{"formula": "CaCs4Np3O12", "sg": "#229", "xc": "r²SCAN", "abs(m_spin) on Np (SOC) [Bohr magnetons]": 0.90}
{"formula": "AgClF2", "sg": "#2", "xc": "r²SCAN+rVV10", "nearest-neighbour Cl–Cl distance [Å]": 1.99, "dNN(Ag–F) [Å]": 2.09}